First-principles data

V_O near the a-SiO$_2$/a-InGaZnO$_4$ interface, model 2, 1.2 Å into the amorphous InGaZnO4 from interface 1, total charge 0, reaction: the O vacancy + H2 → 2 H on its cations
functional: RPBE
remark: one path at one site in one model; not checked against measurements
E$_a$ (forward): 1.02 eV

ZnF$_2$(s) [P42/mnm], etch reaction ZnF2(s) + 2 H2(g) → ZnH2(g) + 2 HF(g)
functional: rev-vdW-DF2//r²SCAN+rVV10
remark: only r2SCAN+rVV10 has a lab check's verdict
ΔE$_{overall}$ per atom removed: 3.16 eV

a-Si$_3$N$_4$ slab terminated by NH$_2$ (4.3 nm⁻²) and NH (4.3 nm⁻²), reaction Mo(cht)(CO)3 → Mo(cht)(CO)2* + CO (Mo(cht)(CO)3 = tricarbonyl(cycloheptatriene)molybdenum), lateral cell area 1.16 nm², under 10 Pa of gas
functional: transition-state theory on optB88-vdW//r²SCAN+rVV10
remark: r2SCAN+rVV10 missed its lab check on sticking probabilities; its edge-sharing tetrahedra may be unusually reactive; one patch of a glass that a learned potential made; the slab has a lower form
log10(r$_{net}$ / s⁻¹) per site at 150 °C, competing reactions neglected: -8.1
log10(r$_{net}$ / s⁻¹) per site at 250 °C, competing reactions neglected: -6.9
log10(r$_{net}$ / s⁻¹) per site at 350 °C, competing reactions neglected: -6.0
log10(r$_{net}$ / s⁻¹) per site at 450 °C, competing reactions neglected: -5.4

Si2N2O [Cmc21], C on N's site next to a vacancy of O, charge +2, spin 1/2, about C1 symmetry, nucleus: Si with 1 O at 1.61 Å, 2 N at 1.70 to 1.75 Å and 1 C at 1.80 Å, 1.8 Å from the atom with the most spin
functional: PBEsol on HSE06 geometries
∫(ρ↑ − ρ↓) dV over the atom's Voronoi cell: 0.016 electrons

the reaction SiClI2* → SiClI* + I* on Si-terminated PtSi(011) (axes b < a < c)
functional: harmonic transition-state theory on rev-vdW-DF2
remark: this method missed its lab check on barriers; a bond is so stretched that an adsorbate may be little more than its pieces; further bonds break past the saddle
decadic logarithm of the forward rate coefficient in s⁻¹ at 200 °C: 12.1
decadic logarithm of the forward rate coefficient in s⁻¹ at 300 °C: 12.2
decadic logarithm of the forward rate coefficient in s⁻¹ at 400 °C: 12.2

SiO$_2$ in a low-density amorphous state, one HF molecule, at one supercell's bottleneck, ringed by 9 Si and 9 O atoms and centred 2.56 Å from the nearest atom of the empty host, with a closest H–O contact of 2.08 Å
functional: transition-state theory on r²SCAN+rVV10
remark: not checked against measurements; the glass is a bond-switching model; a lower path may be missing; uncertain by an order of magnitude or more; a real film may be far more permeable
decadic logarithm of the gas permeability coefficient in mol·m⁻¹·s⁻¹·Pa⁻¹ for that cell at infinite dilution and 200 °C: -12.0
decadic logarithm of the gas permeability coefficient in mol·m⁻¹·s⁻¹·Pa⁻¹ for that cell at infinite dilution and 400 °C: -12.5
decadic logarithm of the gas permeability coefficient in mol·m⁻¹·s⁻¹·Pa⁻¹ for that cell at infinite dilution and 900 °C: -12.9

a-HfO$_2$ surface, no adsorbates, etch step CH2F2(g) → CH2F (on 1 Hf and 1 O) + F (on 1 Hf) (CH2F2 breaking its C-F bond), cell area 1.19 nm²
functional: transition-state theory on RPBE//r²SCAN+rVV10
remark: not checked against measurements; one patch of a glass that a learned potential made
common logarithm of the reaction frequency per free site in s⁻¹ at 250 °C, gas supplied at 1 Torr: -5.3
common logarithm of the reaction frequency per free site in s⁻¹ at 600 °C, gas supplied at 1 Torr: -2.4
log10(k/s⁻¹) from the adsorbed state at 25 °C: -2.4
log10(k/s⁻¹) from the adsorbed state at 250 °C: 3.8

gas-phase dissociative ionization e⁻ + Ge(dmamp)2 → Ge(dmamp)⁺ + dmamp + 2 e⁻, dmamp: 1-dimethylamino-2-methyl-2-propoxo
functional: ωB97M-V//ωB97X-D3(BJ)
remark: not checked against measurements
thermochemical reaction threshold ΔE(0 K): 9.31 eV